We ran r²SCAN ΔSCF on r²SCAN+rVV10 geometries on a C atom (in C2H8NSi; bonded to 3 H and N; one of 2 alike) of reacted SiH3(NMe2) (split into C2H8NSi (on Mo and O) and H (on Mo)) on p(2×1)-O/Mo(110) (0.5 ML, threefold hollow) (θ = 0.89 nm⁻²) (remark: its lab check passed, but had no case like this; other products may be lower) and found that its Fermi-referenced C 1s XPS binding energy calibrated to a single measured peak is 285.79 eV.

We ran HSE06 ΔSCF on r²SCAN+rVV10 geometries on a C atom (in C12H15HfO; bonded to 3 C and Hf; one of 2 alike) of the adsorbed product of the step O-Hf(MeCp)2(OMe)* + H2O → O-Hf(MeCp)2(OH)* + MeOH (earlier: Hf(MeCp)2Me(OMe) binds at O-H and loses Me as CH4) on α-cristobalite SiO2(101) with 4.9 single silanols per nm² (coverage 0.61 per nm²) (remark: its lab check passed, but had no case like this; the product may have lower forms) and found that its C 1s core-level binding energy (CLBE, from the surface's pre-adsorption vacuum level, aligned to one measured peak) is 290.61 eV.